{"formula": "rhombohedral MgCdZn3S5", "sg": "R3m", "xc": "DFT (r2SCAN)", "wavenumber of the lowest-lying optical phonon at the Brillouin zone centre (negative if imaginary) [cm⁻¹]": 34.80, "κ_L perpendicular to c at 300 K [W m⁻¹ K⁻¹]": 11.68, "κ_l,avg (300 K, no isotope scattering) [W m⁻¹ K⁻¹]": 9.919}
{"formula": "trigonal Mg2ZrN2", "sg": "P-3m1", "xc": "DFT (r2SCAN)", "wavenumber of the lowest-lying optical phonon at the Brillouin zone centre (negative if imaginary) [cm⁻¹]": 166.6}
{"formula": "hexagonal B2Cl3I3", "sg": "P-6", "xc": "HSE06+D3", "wavenumber of the lowest-lying optical phonon at the Brillouin zone centre (negative if imaginary) [cm⁻¹]": 23.55}
{"formula": "orthorhombic Cd2STe", "sg": "Pmn2_1", "case": "at 0.5 GPa", "xc": "Stillinger-Weber (force field)", "wavenumber of the lowest-lying optical phonon at the Brillouin zone centre (negative if imaginary) [cm⁻¹]": 60.45}
{"formula": "Ca2AuGa", "sg": "Fm-3m", "xc": "WC", "wavenumber of the lowest-lying optical phonon at the Brillouin zone centre (negative if imaginary) [cm⁻¹]": 71.05}
{"formula": "rhombohedral In3Ga5P2As6", "sg": "R3m", "case": "-0.8% (0001) biaxial strain", "xc": "MACE-MPA-0+D3(BJ) (machine-learned potential)", "wavenumber of the lowest-lying optical phonon at the Brillouin zone centre (negative if imaginary) [cm⁻¹]": 23.89}
{"formula": "monoclinic InAlB2P4", "sg": "Pm", "xc": "PET-OMat-S (machine-learned potential)", "wavenumber of the lowest-lying optical phonon at the Brillouin zone centre (negative if imaginary) [cm⁻¹]": 57.23}
{"formula": "Pb2TeCl2", "sg": "P-3m1", "xc": "WC", "wavenumber of the lowest-lying optical phonon at the Brillouin zone centre (negative if imaginary) [cm⁻¹]": 45.73}
{"formula": "orthorhombic Cd5Se3Te2", "sg": "Imm2", "case": "+0.8% (010) biaxial strain", "xc": "hybrid DFT (HSE06)", "wavenumber of the lowest-lying optical phonon at the Brillouin zone centre (negative if imaginary) [cm⁻¹]": 32.39}
{"formula": "Sn3Si5GeC3", "sg": "Cm", "case": "+1.5% biaxial strain in the (001) plane", "xc": "DFT-PBEsol", "wavenumber of the lowest-lying optical phonon at the Brillouin zone centre (negative if imaginary) [cm⁻¹]": 95.03}
{"formula": "orthorhombic Li2Ga", "sg": "Cmcm", "case": "uniaxial strain ε = -1% along [010]", "xc": "hybrid DFT (HSE06)", "wavenumber of the lowest-lying optical phonon at the Brillouin zone centre (negative if imaginary) [cm⁻¹]": 76.79}
{"formula": "orthorhombic InGa3As2Sb2", "sg": "Amm2", "case": "at 8 GPa", "xc": "DFT-PBEsol", "wavenumber of the lowest-lying optical phonon at the Brillouin zone centre (negative if imaginary) [cm⁻¹]": 11.66}